r2SCAN+rVV10 predicts that rutile TiO2 with 1 Ti replaced by Mg and 1 oxygen vacancy in a supercell of 8 formula units ((101) film strained to lattice-match MoO2, minimum-energy configuration among those sampled, P1 space group) (remark: not checked against measurements; for one orientation of the dopants) has a normalised weight w_O at the valence band edge of 0.95, a normalised weight w_Ti at the valence band edge of 0.05, a CBM Ti fraction of 0.95 and a CBM O fraction of 0.05.
transition-state theory with Eckart tunneling on ωB97M-V//ωB97X-D3(BJ) predicts that the gas-phase reaction Hf(CH3O)3Cp + Si(OH)(NH2)3 → Hf(OSi(NH2)3)(CH3O)2Cp + CH3OH (second reactant: a molecular model of a silanol on nitride; surface modeled: silicon nitride) (remark: not checked against measurements; overstated, as the saddle lies below the reactants) has a high-pressure-limit log₁₀(reaction efficiency per collision) at 100 °C of -3.4, a high-pressure-limit log₁₀(reaction efficiency per collision) at 200 °C of -4.4, a high-pressure-limit log₁₀(reaction efficiency per collision) at 300 °C of -5.0 and a high-pressure-limit log₁₀(reaction efficiency per collision) at 400 °C of -5.4.
RPBE at r2SCAN's lattice predicts that F in an interstitial position next to O in an interstitial position in silicon (charge +1, C1 but nearly Cs symmetry, local vibrational mode: the highest of 3, an asymmetric Si-O-Si stretch) has a harmonic vibrational frequency (64-site supercell, single k-point) of 962 1/cm.
ωB97M-V//ωB97X-D3(BJ) gives gaseous Al(CF3)Cl2 (name: dichloro(trifluoromethyl)aluminium) (remark: not checked against measurements) an electron affinity at the fixed neutral geometry of 0.09 eV, an EA_ad of 1.52 eV and an anion vertical detachment energy of 2.67 eV.
r2SCAN gives bismuth interstitial in amorphous SiO2 (q = -1, ensemble mean over amorphous models, lowest-energy site in each) (remark: a learned potential made the glass) a Bader charge of Bi of 0.05 e and a net magnetic moment (spin) of 1 Bohr magnetons.
B2GP-PLYP-D3(BJ)//ωB97X-D3(BJ) predicts that the gas-phase dissociative ionization e⁻ + nacnac → CH3NC(CH3)CHC(CH3)NCH2 + H⁺ + 2 e⁻ (parent molecule: the neutral radical of the N,N'-dimethyl-2,4-pentanediiminato ligand) (remark: not checked against measurements; spin-contaminated) has a 0 K thermochemical threshold energy of 15.45 eV.
B2GP-PLYP-D3(BJ)//ωB97X-D3(BJ) gives gaseous Ru(acac)⁻ (quintet, anion of: (acetylacetonato)ruthenium) (remark: the singlet is spin-contaminated, so the true gap may differ much) a singlet–quintet electronic energy gap, E(singlet) − E(quintet) of 0.45 eV.
transition-state theory on PBEsol with r2SCAN+rVV10's prefactor predicts that a single Ag adatom on a pseudomorphic monolayer Ag film on Ru(0001) (remark: not checked against measurements; the added element's arrangement is assumed; only a scale, as the barrier is under 3 kT) has a single-path hopping rate in the most favourable direction at 25 °C of 1.7e+11 s⁻¹, a single-path hopping rate in the most favourable direction at 100 °C of 2.5e+11 s⁻¹, a single-path hopping rate in the most favourable direction at 250 °C of 3.9e+11 s⁻¹ and a single-path hopping rate in the most favourable direction at 400 °C of 5e+11 s⁻¹.
PBEsol on rescaled r2SCAN geometries predicts that C trapped at a vacancy in Mo (Im-3m) (C next to 5 Mo, including the vacancy's formation, C taken from diamond) (remark: not checked against measurements) has an E_sol (no ZPE) of 2.66 eV.
ωB97M-V//ωB97X-D3(BJ) predicts that the gas-phase reaction e + CHCl → CCl + H⁺ + 2e (remark: a ground state's spin is unsure) has a 0 K thermochemical threshold energy of 16.83 eV.
B2GP-PLYP-D3(BJ)//ωB97X-D3(BJ) predicts that the gas-phase dissociative electron attachment e⁻ + SiCl2(NCMe) → SiCl(NCMe) + Cl⁻ (NCMe: acetonitrile) (remark: not checked against measurements) has a 0 K thermochemical threshold energy of 0.60 eV.
HSE06-D3//r2SCAN+rVV10 predicts that MeOH adsorbed on bare α-Al2O3(0001) (adsorbed as the whole molecule, 0.73 per square nanometre) has an adsorbate binding energy Eb (more negative = stronger binding) of -1.60 eV.